First-principles data

With rev-vdW-DF2, we obtain for an ordered monolayer of the phosphonic acid C8H19O3P (R-PO(OH)2 → RPO3H* + ½ H2, R = octyl) on bare Cu(111) (3.64 molecules per nm², 1 per cell) (remark: this kind of calculation missed its lab check; such tilts were far too large) an inclination of the molecular tails to the surface normal of 53 °.